Calculated properties

Formula & Space group & System & Theory & Remark & Result \\
\hline
Mg3BN3 & P63/mmc & Se substituting for B, 25% Se & WC & - & theoretical occupied-unoccupied gap 0.000 eV \\
Ni2AgSn & Ama2 & - & DFT (PBEsol) & - & density of states within about 0.2 eV of the Fermi energy 0.647 states/eV per atom; Voigt–Reuss–Hill shear modulus 42.30 GPa; E$_{Hill}$ 116.2 GPa; ν (Hill average) 0.374; polycrystalline P-wave velocity 4.579 km/s; polycrystalline transverse sound velocity 2.056 km/s \\
SSe$_3$TaW & P$\bar{6}$m2, no. 187 & neutral vacant Se site (site 3 of 3), 36-atom cell, from the pure elements & r²SCAN+rVV10 & - & defect formation enthalpy ΔH$_f$ 3.54 eV \\
Pt$_3$Rh$_8$ & C2/m, no. 12 & neutral vacant Rh site (site 2 of 4), 33-atom cell & MS1 & - & density of states within about 0.4 eV of the Fermi energy 1.319 states/eV per atom \\
Mg2Cd2STe3 & Cm & (010) surface, 8.9 Å film & HSE06 hybrid DFT & - & surface energy 0.29 J/m^2 \\
AuTa$_5$ (1 0 0) & Cmmm, no. 65 & 6.9 Å film & MS-B86bl & - & electron work function 4.08 eV \\
barium silicofluoride (1 1 0) & Fm$\bar{3}$m, no. 225 & 6.0 Å film & rev-vdW-DF2 & - & electron affinity 2.86 eV \\
PPd$_4$Sb$_3$Sr$_2$ & P$\bar{4}$m2, no. 115 & P-site Te, 1 in 4 & HSE06 hybrid DFT & - & energy of substitution -0.62 eV \\
Ba$_2$S$_3$Y (0 1 0) & C2/m, no. 12 & 18.9 Å film & SG4 & - & density of states within about 0.2 eV of the Fermi energy 0.328 states/eV per atom \\
Y2Cr2CSi2 & C2/m & (100) surface, 12.8 Å film & r2SCAN meta-GGA & doubtful & net spin moment 0.44 Bohr magnetons per atom \\
beta-magnesium molybdate & - & Mo-site Pb (site 1 of 2), 1 in 4 & DSH & - & theoretical occupied-unoccupied gap 5.753 eV; total magnetic moment per cell 2 Bohr magnetons; largest on-site spin moment 0.803 Bohr magnetons \\
Co$_8$Pt & I4/mmm, no. 139 & - & PBEsol+DMFT & - & theoretical electronic band gap 0.00 eV \\
Ba6HfO8 & Fm-3m & - & r2SCAN meta-GGA & - & lattice parameter a 10.75 Å \\
chalcopyrite CdSb$_2$Sn & - & - & PET-MAD-S 1.6 (machine-learned potential) & - & C$_{44}$ 25.34 GPa; ν (Hill average) 0.304; polycrystalline P-wave velocity 3.463 km/s; polycrystalline transverse sound velocity 1.836 km/s; elastic Debye temperature θ$_D$ 187.0 K \\
FeMn$_3$S$_6$ & R$\bar{3}$, no. 148 & - & r2SCAN meta-GGA & - & density of states within about 0.4 eV of the Fermi energy 0.610 states/eV per atom; spin polarization ratio near the Fermi energy 26.92 %; largest on-site spin moment 4.009 Bohr magnetons \\
CsTcCl6 & R-3m & Ba substituting for Cs, 1 in 4 & r²SCAN+D3(BJ) & doubtful: the average over energy may be far from the value at the Fermi level itself, and can even change the other way & density of states within about 0.4 eV of the Fermi energy 0.875 states/eV per atom \\